Computed values

compound  space group  case  functional  result
Ga2AlPAs2  I-4m2, tetragonal  -  DFT (LDA)  hole eff. mass (directional harmonic avg.) 0.134 m0
B2AlP2As  P3m1, trigonal  uniaxial [0001] strain of -1.2%  DFT-PBE  softest optical mode frequency at q = 0 (negative if unstable) 100.1 1/cm